First-principles data

formula, space group, system, theory, remark, computed band gap [eV]
intermetallic Pd₂AgSn₂, #164, "(10-10) surface plane, slab thickness = 11.8 Å", PBEsol, -, 0.00
yttrium telluride Y₅Te, #123, "(110) surface plane, slab thickness = 10.7 Å", HSE06, -, 0.00
PoSbBr, P3m1, "sheet, 3 layers", HSE06+D3(BJ), -, 0.00
intermetallic Sr₄ZnIn, #123, "(110) surface plane, slab thickness = 11.2 Å", PBEsol, -, 0.00
iron aluminum silicide Fe₃AlSi₂, #191, -, r2SCAN, -, 0.00
intermetallic CaZrIr₂, #123, "(110) surface plane, slab thickness = 11.4 Å", LDA, -, 0.00
ordered Sc₂Zn₃Si₀.₅Ge₀.₅, #42, -, HSE06, -, 0.00
magnesium cadmium zinc sulfide MgCd₃Zn₂S₆, #157, "(10-10) surface plane, slab thickness = 17.9 Å", HSE06, -, 2.98
Sb₂AsTe₂, #12, -, HSEsol, -, 0.00
intermetallic Ti₅NbAl₆, #71, -, r2SCAN, -, 0.00
cesium neodymium sulfide CsNdS₂, #166, -, PBEsol, -, 0.00
strontium tin telluride SrSn₂Te₃, #71, "(010) surface plane, slab thickness = 9.6 Å", HSE06, -, 1.13
strontium platinum telluride SrPtTe, #63, -, PBEsol, -, 0.00
IrSnS4, P2/m, "sheet, 1 layer", HSE06+D3(BJ), "doubtful: the cells may differ in a second way, such as a distortion that only some of them made, so their differences needn't come from the stated change", 0.00
RbNaZnS2, C2/c, -, HSE06, -, 3.43
Cs2SrSn2Se4, C2/m, -, revTPSS, -, 0.88
intermetallic In₄Sn, #125, "(001) surface plane, slab thickness = 13.1 Å", HSE06, -, 0.00
manganese gallium germanide Mn₈Ga₃Ge, #38, -, r2SCAN, -, 0.00
La₃CSb, #194, "(10-10) surface plane, slab thickness = 18.1 Å", HSE06, -, 0.00
intermetallic Nb₅W₃, #123, "(110) surface plane, slab thickness = 11.4 Å", PBEsol, -, 0.00
intermetallic IrCu₃, #194, "(10-10) surface plane, slab thickness = 4.5 Å", optB88-vdW, -, 0.00
Ti₂Nb₂C₃N, #166, -, r2SCAN, -, 0.00
intermetallic HfTiPdCu, #99, "(110) surface plane, slab thickness = 4.5 Å", HSE06, -, 0.00
titanium silicide Ti₈Si, #139, "(100) surface plane, slab thickness = 4.3 Å", r2SCAN, -, 0.00